DFT results

| crystal | symmetry | method | remark | enthalpy of formation [eV per atom] |
|---|---|---|---|---|
| NaLaI4 | #26 | vdW-DF-cx | doubtful: it includes the strain energy of another functional's geometry | -1.84 |